Calculated properties

## Σ37 (610)[001] symmetric tilt grain boundary in fcc Cu
r2SCAN meta-GGA results
minimum Cu-Cu distance: 2.31 angstrom